Crystal; Space group; Case; Theory; Remark; Result
interstitial Cl in amorphous In-Zn oxide (In:Zn = 2:1); -; mean over sites; r2SCAN + transition-state theory; "a learned potential made the glass; not checked against measurements; a lower hop is often missed; one hop doesn't show how mobile it is"; "decimal logarithm of the per-second rate for Cl hopping to another site over the lowest barrier, charge -1, at 100 °C -6.8; decimal logarithm of the per-second rate for Cl hopping to another site over the lowest barrier, charge -1, at 250 °C -1.2; decimal logarithm of the per-second rate for Cl hopping to another site over the lowest barrier, charge -1, at 400 °C 1.9"
amorphous Ga-Zn-O with Ga:Zn = 1:5; -; "O atom (bonded to 4 Zn; 2.99 Å from the defect) at interstitial H (charge +1; as a hydroxyl; nearest metals Zn at 2.5 Å, Zn at 2.5 Å, Zn at 2.6 Å, Zn at 2.8 Å and Zn at 2.9 Å)"; r²SCAN; "such values missed their lab check; a learned potential made the glass; includes a lasting rearrangement of the glass"; "nuclear quadrupole coupling constant C_Q of ¹⁷O 2.04 MHz; asymmetry parameter of the nuclear quadrupole interaction 0.84"
scandium-doped ZrO₂ in the polar Pca2_1 phase, Sc on 12.5% of cation sites with compensating V_O on 3.12% of O sites; -; (111) film, 0% biaxial strain, Zr₂₈Sc₄O₆₂ SQS cell, single domain, axis 1 = long axis, axis 3 ∥ P (fluorite reference); r²SCAN; "not checked against measurements; the polar phase is strongly distorted"; "elastic stiffness coefficient c11 (Voigt notation) 308 GPa; elastic stiffness coefficient c22 (Voigt notation) 381 GPa; elastic stiffness coefficient c33 (Voigt notation) 393 GPa; elastic stiffness coefficient c23 (Voigt notation) 128 GPa; elastic stiffness coefficient c13 (Voigt notation) 95 GPa; elastic stiffness coefficient c12 (Voigt notation) 126 GPa"
outward N diffusion step at the TiSi(210) surface terminated by Si and Ti; -; axes b < c < a, the most weakly bound atom of an adsorbed layer of 10.3 N atoms/nm² (10 per cell), with the others left on the surface, from its most stable site 2.15 to 4.3 Å deep to that up to 2.15 Å deep; BEEF-vdW on rescaled rev-vdW-DF2 geometries; "not checked against measurements; the layer reconstructs the surface, and other reconstructions may be lower"; energy barrier for the entire pathway, neglecting zero-point vibrational energy 1.17 eV
Br-passivated 2×1 Si(100) surface with each dimer atom capped by a single Br; -; one impact of a neutral 25 eV Cl atom, normal incidence, impact parameter 0.93 Å to Br (2.1 Å above the top) and 0.70 Å to Si (at the top), slab at 0 K; r2SCAN molecular dynamics; "not checked against measurements; one trajectory, not a mean"; "kinetic energy of the Br ejected from the front 6.17 eV; exit angle of the Br ejected from the front (from the normal) 43 degrees"
SiO₂(101) (α-cristobalite, 4.9 single silanols/nm²); -; band of the symmetric Mo-Cl stretch of Cl bonded to Mo (one mode per cell) at the reacting site before the step O-MoCl4* + SiH4 → O-MoHCl3* + SiH3Cl (earlier: MoCl5 binds at O-H and loses Cl as HCl), 1.6 nm² per periodic cell; r2SCAN+rVV10; such values missed their lab check in r2SCAN+rVV10; "harmonic wavenumber 401 cm-1; ν̃_harm with H replaced by ²H 402 cm-1"
wurtzite ZnO with Cd on 25% of the cation sites; -; (0001) film at -3% biaxial strain, one quasi-random Zn36Cd12O48 cell; r2SCAN+rVV10; not checked against measurements; c-axis longitudinal acoustic velocity with piezoelectric stiffening 6.42 km s⁻¹
cubic yttrium(III) oxide; -; defect pair of Ge substituting for Y and Ca substituting for Y, charge +1, spin 1/2, on the Y site with 6 O at a mean 2.28 Å and the Y site with 6 O at a mean 2.28 Å, about C1 symmetry, nucleus: Y with 6 O at 2.20 to 2.46 Å, 2.23 Å from the atom with the most spin; DD-PBE0 on HSE06 geometries; the isotropic part lacks core polarization; "isotropic HFCC of ⁸⁹Y 8.60 MHz; A_dip(⁸⁹Y) (A∥ = A_iso + 2A_dip) 0.15 MHz"
the reaction ZrCpCl2* → ZrCpCl* + Cl* on Al-terminated D023-ZrAl3(110); -; -; RPBE//rev-vdW-DF2; this method puts whole depositions too far uphill; reaction energy E_rxn, non-interacting separate adsorbates -0.31 eV
niobium diboride; #191; Mo diffusing by the vacancy mechanism, substitutional on the Nb site, paired with V_Nb; PBEsol on r2SCAN geometries; "not checked against measurements; activation energies built on it missed their lab check"; "barrier to migration parallel to the (001) plane 5.92 eV; upper bound on the barrier to 3D long-range migration, E_m 8.63 eV; highest transition-state energy among the impurity hops, referenced to the ground-state impurity–vacancy complex 5.43 eV"
Ru atom dissolved interstitially in amorphous TiSi₂O₆; -; charge state -1, E_F at midgap, averaged over the lowest-energy site of each cell; r²SCAN; "not checked against measurements; a learned potential made the glass"; "heat of solution relative to bulk Ru 5.17 eV; solution energy (atomic Ru reference) -1.11 eV"
tetragonal perovskite barium titanium oxide; -; Bi substituting for Ti; G₀W₀@r2SCAN + r2SCAN relaxation energies; "the perfect host is probably unstable at 0 K; spin-orbit coupling matters here, and is left out; the host's gap is unsure; not converged with the cell's size; not checked against measurements"; trap level E_t − E_v (−/+) 1.73 eV